Calculated properties

We ran r2SCAN on a C vacancy defect adjacent to Al on the Si site in 4H-silicon carbide (P6₃mc) (4H polytype, charge -2, Cs symmetry, local vibrational mode: the 2nd highest of 3, mostly of atoms other than the defect's Al, in a phonon gap) and found that its fraction of the mode's kinetic energy on a C atom 2.05 Å from the defect's Al atom (larger fraction of 2 such atoms) is 0.31, its kinetic energy fraction of the mode localized on the smaller contributor of the 2 C neighbors at 2.05 Å from the defect Al is 0.30 and its fractional contribution of the defect's aluminum atom to the kinetic energy of the mode is 0.04. When Al on Ga's site next to Be on Ga's site in wurtzite GaN (P63mc) (charge 0, Cs symmetry, local vibrational mode: the 4th highest of 8, in a phonon gap) is calculated with r2SCAN, the KE(N)/KE(mode) for N at 1.72 Å from defect Be (higher ratio of 2 such atoms) is 0.27, the fractional contribution of the defect's beryllium atom to the kinetic energy of the mode is 0.23, the fractional contribution to the kinetic energy of the mode from one nitrogen atom located 1.73 Å from the defect beryllium is 0.17, the fraction of the mode's kinetic energy on an N atom 1.72 Å from the defect's Be (smaller fraction of 2 such atoms) is 0.07, the fractional contribution to the kinetic energy of the mode from one nitrogen atom located 1.88 Å from the defect aluminum is 0.03 and the angle between the c axis and the displacement of the defect Be atom is 80 deg.